Crystal	Symmetry	Case	Theory	Remark	min. optical phonon freq. at Γ (imag. as negative) [1/cm]
TaMoSe4	-	free-standing 2D crystal, +3% in-plane uniaxial strain perpendicular to the shortest lattice vector	PET-MAD-S 1.6 (machine-learned potential)	-	91.62
Ga4PAs3	Amm2	+3% biaxial strain in the (001) plane	GGA-PBEsol	-	61.54
ordered ZnSe0.25S0.25Te0.5	P2/m	-	MACE-MPA-0 (machine-learned potential)	-	-85.40
AlCd2	I4/mmm	on the lattice of AlAu2	AM05	-	147.0
Zn2MnGe2	Imm2	-	PET-OMat-S (machine-learned potential)	-	24.74
MnGeSeTe	R3m	-	MACE-MPA-0 (machine-learned potential)	not the ground state	59.59
LiGa3	Pm-3m	using the LiAl3 cell parameters	PET-MAD-S 1.6 (machine-learned potential)	-	86.01
Ba2Ag2CTe	P-6m2	-	PET-OMat-S (machine-learned potential)	-	-48.23